DFT results

Ti4CN (C2/m), (100) surface, 8.9 Å film
functional: PBE
average nearest-neighbor distance: 2.077 Å
film thickness t from the outermost nuclear positions: 7.015 Å
smallest interatomic separation: 2.029 Å